Simulation summary

* amorphous InGaZnO4, Zn atom (neighbours O at 1.96, 2.03, 2.05 and 2.25 Å; H at 1.77 Å; nearest metal In at 2.95 Å; 1.77 Å from the defect) at an O vacancy holding one H (charge -1; as H on metal; the missing O was bonded to 2 In, 1 Ga and 1 Zn; nearest metals In at 1.8 Å, Zn at 1.9 Å, Ga at 2.3 Å, In at 2.6 Å and Zn at 3.0 Å): r²SCAN (remark: such values missed their lab check; a learned potential made the glass; it may ionize in a larger cell; metals trap two of the electrons, and in HSE06 such forms are almost never as stable as charge +1) zinc-67 quadrupolar coupling C_Q -11.7 MHz, quadrupole asymmetry parameter η 0.61
* amorphous indium gallium zinc oxide with an atomic ratio of In:Ga:Zn = 1:3:6, Zn atom (bonded to 4 O; 3.79 Å from the defect) at an O vacancy holding one H (charge +1; as H on metal; the missing O was bonded to 1 In, 1 Ga and 2 Zn; nearest metals Zn at 1.9 Å, Zn at 2.0 Å, Ga at 2.4 Å, In at 2.4 Å and Zn at 2.9 Å): HSE06 on r2SCAN geometries (remark: such values missed their lab check; a learned potential made the glass) zinc-67 quadrupolar coupling C_Q 24.2 MHz